{"formula": "In4S5Se", "sg": "C2", "case": "-0.5% axial strain in the [100] direction", "xc": "HSE06@PBE", "remark": "doubtful: the step to a band edge, which was taken from another method's bands, may not hold here", "calculated smallest direct gap [eV]": 1.432}
{"formula": "TaSi5C3Ge3", "sg": "P3m1", "xc": "PET-OMAD-S (machine-learned potential)", "formation energy per atom [eV/atom]": 0.29}
{"formula": "CuCo7Ta4", "sg": "C2/m", "case": "biaxially strained by +1% in the (100) plane", "xc": "EAM (force field)", "strain energy [meV per atom]": 2.446, "average in-plane normal stress (+ tensile, − compressive) [GPa]": 2.938}
{"formula": "RuRhCo8", "sg": "P3m1", "case": "-2% uniaxial strain along [11-20]", "xc": "DFT (PBE)", "calculated electronic band gap [eV]": 0.00}